Calculated properties

Fe1 Li4 Sb2 (P4₂22, no. 93) by r²SCAN → mass per unit volume 4.23 g/cm^3, formation energy ΔEcp relative to the most competing phases 136 meV/atom, cohesive energy (E_coh) 2.73 eV atom⁻¹
Bi1 Te2 Tl1 (R3̄m, no. 166) by r²SCAN → mass per unit volume 7.78 g/cm^3, formation energy ΔEcp relative to the most competing phases -40 meV/atom, cohesive energy (E_coh) 2.58 eV atom⁻¹ [measured: density = 8.15 g/cm³ (X-ray density)]
O6 Re1 Ta1 (P4, no. 75) by r²SCAN → mass per unit volume 6.98 g/cm^3, cohesive energy (E_coh) 6.33 eV atom⁻¹
Cl6 Cs2 Pd1 (Fm3̄m, no. 225) by r2SCAN+rVV10 → mass per unit volume 3.75 g/cm^3, formation energy ΔEcp relative to the most competing phases -76 meV/atom, cohesive energy (E_coh) 3.07 eV atom⁻¹
CoNiSi4 (R-3m) by r²SCAN → mass per unit volume 5.04 g/cm^3, formation energy ΔEcp relative to the most competing phases -20 meV/atom, cohesive energy (E_coh) 5.09 eV atom⁻¹, DOS(EF) 0.17 per eV per atom
F1 O3 Sr1 V1 (Pnma, no. 62) by r²SCAN → mass per unit volume 4.45 g/cm^3, formation energy ΔEcp relative to the most competing phases 17 meV/atom, cohesive energy (E_coh) 5.81 eV atom⁻¹
Li3AcBi2 (P-3m1) by r2SCAN+rVV10 → mass per unit volume 7.18 g/cm^3, formation energy ΔEcp relative to the most competing phases -32 meV/atom, cohesive energy (E_coh) 3.17 eV atom⁻¹
P1 Ta1 V1 (I4/mmm, no. 139) by PBEsol → mass per unit volume 10.62 g/cm^3, DOS(EF) 0.59 per eV per atom
Bi1 F3 (Fm3̄m, no. 225) by r²SCAN → mass per unit volume 9.49 g/cm^3, formation energy ΔEcp relative to the most competing phases 224 meV/atom, cohesive energy (E_coh) 3.62 eV atom⁻¹ [measured: density = 8.3 g/cm³ (cubic, 298 K); Bi1 F3 (phase not stated): cohesive energy = 3.47 eV per atom (heats of formation)]
K₂(HTeO₃)₂·H₂O (P2₁, no. 4), spin-paired calculation by r2SCAN+rVV10 → mass per unit volume 3.55 g/cm^3, cohesive energy (E_coh) 3.71 eV atom⁻¹
Au1 Ge2 Te3 (P3̄m1, no. 164) by r²SCAN → mass per unit volume 7.95 g/cm^3, cohesive energy (E_coh) 2.99 eV atom⁻¹, DOS(EF) 0.345 per eV per atom
La1 Y1 (P6̄m2, no. 187) by r²SCAN → mass per unit volume 5.32 g/cm^3
Ba1 Bi2 Pd2 (P4/nmm, no. 129) by PBEsol → mass per unit volume 9.94 g/cm^3, DOS(EF) 0.55 per eV per atom
BaSbO2Br (Cmcm) by r²SCAN → mass per unit volume 5.50 g/cm^3, formation energy ΔEcp relative to the most competing phases -60 meV/atom, cohesive energy (E_coh) 4.53 eV atom⁻¹
Tl4Al3Ge3O12Cl (P-43n) by r²SCAN → mass per unit volume 5.05 g/cm^3, formation energy ΔEcp relative to the most competing phases 22 meV/atom, cohesive energy (E_coh) 4.92 eV atom⁻¹
LiGa2Te2Cl3 (Imm2) by r²SCAN → mass per unit volume 3.65 g/cm^3, formation energy ΔEcp relative to the most competing phases 62 meV/atom, cohesive energy (E_coh) 3.07 eV atom⁻¹
Ni1 Si1 Sr1 (P4/nmm, no. 129) by r2SCAN+rVV10 → mass per unit volume 4.18 g/cm^3, cohesive energy (E_coh) 4.40 eV atom⁻¹, DOS(EF) 0.538 per eV per atom
F2 O3 Se1 Zr1 (Pnma, no. 62) by r²SCAN → mass per unit volume 3.51 g/cm^3, formation energy ΔEcp relative to the most competing phases 2 meV/atom, cohesive energy (E_coh) 5.23 eV atom⁻¹
Al1 Si3 Ti2 (Amm2, no. 38) by r²SCAN → mass per unit volume 3.94 g/cm^3, formation energy ΔEcp relative to the most competing phases 7 meV/atom, cohesive energy (E_coh) 5.05 eV atom⁻¹, DOS(EF) 0.33 per eV per atom
hexagonal La(OH)₃ (P6₃/m, no. 176) by r²SCAN → mass per unit volume 4.42 g/cm^3, formation energy ΔEcp relative to the most competing phases -49 meV/atom, cohesive energy (E_coh) 4.87 eV atom⁻¹ [measured: density = 4.445 g/cm³ (hexagonal)]
ordered Li₂GeI₃.₅Br₀.₅ (Pm, no. 6), spin-paired calculation by r²SCAN → mass per unit volume 4.32 g/cm^3, cohesive energy (E_coh) 2.66 eV atom⁻¹
Sr1 Tl5 (Cmmm, no. 65) by PBEsol → mass per unit volume 10.66 g/cm^3, DOS(EF) 0.41 per eV per atom
ZrIrGe (Pnma) by r²SCAN → mass per unit volume 11.75 g/cm^3, formation energy ΔEcp relative to the most competing phases -96 meV/atom, cohesive energy (E_coh) 6.53 eV atom⁻¹, DOS(EF) 0.58 per eV per atom
I1 Ru2 Y2 (P6₃/mmc, no. 194) by r2SCAN+rVV10 → mass per unit volume 6.54 g/cm^3, formation energy ΔEcp relative to the most competing phases 64 meV/atom, cohesive energy (E_coh) 5.34 eV atom⁻¹, DOS(EF) 0.36 per eV per atom
Hg1 Li2 Sn1 Te4 (I4̄2m, no. 121) by r2SCAN+rVV10 → mass per unit volume 5.43 g/cm^3, formation energy ΔEcp relative to the most competing phases 7 meV/atom, cohesive energy (E_coh) 2.73 eV atom⁻¹
Mg2 P1 Rh1 (P6₃/mmc, no. 194) by r²SCAN → mass per unit volume 4.80 g/cm^3, formation energy ΔEcp relative to the most competing phases 342 meV/atom, cohesive energy (E_coh) 3.45 eV atom⁻¹, DOS(EF) 0.18 per eV per atom
Pb2FeVO6 (Pm) by r2SCAN+U → mass per unit volume 7.65 g/cm^3
HgTeF6 (R3) by r2SCAN+D4 → mass per unit volume 6.25 g/cm^3, formation energy ΔEcp relative to the most competing phases 94 meV/atom
MgAlCH (P6₃mc, no. 186) by r²SCAN → mass per unit volume 2.40 g/cm^3, cohesive energy (E_coh) 3.97 eV atom⁻¹
Ag1 H2 Pd2 (I4/mmm, no. 139) by r²SCAN → mass per unit volume 9.94 g/cm^3, formation energy ΔEcp relative to the most competing phases 24 meV/atom, cohesive energy (E_coh) 3.22 eV atom⁻¹, DOS(EF) 0.18 per eV per atom
Cu2 Li2 Si2 Y1 (R3̄m, no. 166) by r²SCAN → mass per unit volume 4.17 g/cm^3, formation energy ΔEcp relative to the most competing phases 17 meV/atom, cohesive energy (E_coh) 3.95 eV atom⁻¹, DOS(EF) 0.24 per eV per atom
Ca1 Sb4 Ti3 (Fmmm, no. 69) by PBEsol → mass per unit volume 6.42 g/cm^3, DOS(EF) 0.38 per eV per atom